## interstitial H in amorphous In-W oxide (In:W = 14:1), 156-atom sample no. 3
DD-PBE0 + transition-state theory with r2SCAN prefactors results
remark: a learned potential made the glass; the activation energy is too high, to judge by measurements on In-Ga-Zn oxides
Arrhenius activation energy of the defect diffusivity (q = +1, 100–400 °C): 1.26 eV
log10 D0 (cm²/s), q = +1, 100–400 °C: -2.0

## interstitial hydrogen in amorphous indium tin oxide (In:Sn = 9:1), number of atoms: 153, sample index: 2
HISS + transition-state theory with r2SCAN prefactors results
remark: a learned potential made the glass; the activation energy is too high, to judge by measurements on In-Ga-Zn oxides
Arrhenius activation energy of the defect diffusivity (q = +1, 100–400 °C): 1.06 eV
log10 D0 (cm²/s), q = +1, 100–400 °C: -1.6

## interstitial hydrogen in amorphous indium gallium oxide (In:Ga = 1:2), number of atoms: 180, sample index: 2
HSE06 + transition-state theory with r2SCAN prefactors results
remark: a learned potential made the glass; the activation energy is too high, to judge by measurements
Arrhenius activation energy of the defect diffusivity (q = +1, 100–400 °C): 1.10 eV
log10 D0 (cm²/s), q = +1, 100–400 °C: -1.9